The (107) facet of Zr₆Pd₂Ag (I4/mmm, no. 139) was studied in r²SCAN, where its surface energy equals 1.7 J/m².

Within r2SCAN+D4, Rh₂Bi₃I₂ (R-3m, no. 166) is found to have a density of 8.60 g/cm³, an energy above competing phases of 256 meV/atom and a states at Fermi level of 0.62 per eV per atom.